- clean (110) facet of W, reaction HBpin → C6H12BO2* + H* (by C-H scission; HBpin = pinacolborane), 1.13 nm² supercell: optB88-vdW//r2SCAN+rVV10 (remark: not checked against measurements) reaction energy from the separated reactants to the adsorbed products -2.11 eV
- reaction Mo(Cp)* → Mo(cyclo[CCHCHCHCH])* + H* on Mo(111): rev-vdW-DF2 (remark: this method puts whole depositions too far uphill) reaction energy E_rxn, non-interacting separate adsorbates 0.25 eV
- otherwise clean Si(001)-2×1, with its top layer of Ge, reaction SiCl3* → SiCl2* + Cl* (decomposition of an adsorbed fragment; the group's Cl moves to a surface Ge atom that is two bonds from its site, and its Si atom bonds to a surface Ge atom that is two bonds from its site) at the two atoms of one dimer (Ge-SiCl3 and Ge-Cl), 2.36 nm² cell: r2SCAN+rVV10 (remark: not checked against measurements; a state with two lone dangling bonds may have a lower, spin-polarized form) reaction energy (negative = exothermic) 0.27 eV
- clean InP(110), reaction Bi (adatom) + P (top layer) → Bi (top layer) + P (adatom) (an adatom's exchange into the top layer), 1.47 nm² cell: HSE06-D3(BJ)//r2SCAN+rVV10 (remark: not checked against measurements) reaction energy (negative = exothermic) 0.56 eV
- defective α-AlF3(01-12) surface with one AlF3 added as an ad-unit, ligand transfer F* + SiCl4 → Cl* + SiFCl3, which hands Cl to the added Al atom (originally bonded to 5 F), 1.92 nm² surface cell: r2SCAN+rVV10 (remark: not checked against measurements; the product has a lower form) ΔEr from isolated reactants to desorbed products 0.72 eV, ΔE_des of the gaseous product 1.15 eV
- the reaction H2* → 2 H* on Si-terminated CoSi2(111) precovered with 13.5 Si per nm², 1.12 nm² cell: r2SCAN+rVV10//rev-vdW-DF2 (remark: not checked against measurements) reaction energy E_rxn, non-interacting separate adsorbates -0.98 eV
- Ti(CH3)Cl3* → TiCl3* + CH3* on the Si-terminated C49-TiSi2(021) surface (a < c < b): rev-vdW-DF2 (remark: this method puts whole depositions too far uphill; the surface itself rearranges) reaction energy E_rxn, non-interacting separate adsorbates -2.00 eV
- CHNH(a) → CH(a) + NH(a), TiN(100), N/Ti termination: RPBE//rev-vdW-DF2 (remark: not checked against measurements) reaction energy E_rxn, non-interacting separate adsorbates 1.18 eV